Simulation summary

DFT (r2SCAN) gives a MgPt2Sn3Sr2(010) slab (Cm) (4.4 Å film) an E_vac − E_F of 3.41 eV. rVV10 gives a neutral S-on-Se antisite (SSe) in ReS5SeTa2 (Cm) (36-atom cell, from the pure elements) a defect formation energy of -0.61 eV. hybrid DFT (HSE06) gives a neutral Pt-site vacancy (VPt) (site 2 of 2) in NiPt2Si3Ti3 (P3m1) (36-atom cell, from the pure elements) a defect formation energy of 3.65 eV. hybrid DFT (HSE06) gives the (100) surface of La2Ir2Pt2P3 (I-4m2) (4.1 Å film) (remark: doubtful: it includes the strain energy of another functional's geometry) a specific surface energy of 1.58 J m-2. LAK gives a neutral S vacancy (6-fold site) in K2TiS3 (C2/c) (24-atom cell) a calculated largest spacing between adjacent energy levels near the Fermi level of 1.926 eV and a calculated energy gap between occupied and unoccupied states of 0.434 eV. HISS gives a MgS4TeZn4(11-20) slab (R3m) (3.9 Å film) a calculated band-gap energy of 4.23 eV. r²SCAN+SOC gives a Te-on-Se substitution (TeSe) (next to 3 Y) in La3Se6Y2 (C2/m) (1 in 18) a density of electronic states g(E) within roughly 0.4 eV on either side of the Fermi level of 0.332 states/eV per atom. r²SCAN-L predicts that an In-on-Mo substitution (InMo) in MoNTa (P4/nmm) (1 in 8) has a density of electronic states g(E) within roughly 0.4 eV on either side of the Fermi level of 0.337 states/eV per atom. TASK gives a half-Heusler HfPbPt(110) slab (4.5 Å film) a conduction band minimum below the vacuum level of 3.17 eV. hybrid DFT (HSE06) gives a FeGe2(100) slab (I4/mcm) (5.8 Å film) a maximum spin magnetic moment on a single atom of 2.714 Bohr magnetons. TASK predicts that an AgAuCs2Te2(11-20) slab (P-6m2) (9.5 Å film) has an IP of 3.96 eV. vdW-DF2 predicts that Ni7PtAl4 (Pm) (remark: doubtful: it includes the strain energy of another functional's geometry) has a formation energy from the elements of -0.51 eV/atom. hybrid DFT (HSE06) gives an Al-on-Ga substitution (AlGa) (site 3 of 3) in Ga3Sr2 (C2/c) (1 in 18) (remark: doubtful: it includes the strain energy of another functional's geometry) an energy of substitution of 0.46 eV. hybrid DFT (HSE06) predicts that BaPtTi (P4/nmm) (remark: doubtful: it includes the strain energy of another functional's geometry) has a formation energy from the elements of -0.62 eV/atom. DFT (PBEsol) predicts that F6Mg2Sr (P-31m) (remark: without LO-TO splitting) has a highest-frequency Γ mode without LO–TO splitting of 461 cm⁻¹. hybrid DFT (HSE06) gives a Co-on-Rh substitution (CoRh) in BaRhZn2 (R3m) (1 in 8) a density of electronic states g(E) within roughly 0.4 eV on either side of the Fermi level of 0.440 states/eV per atom.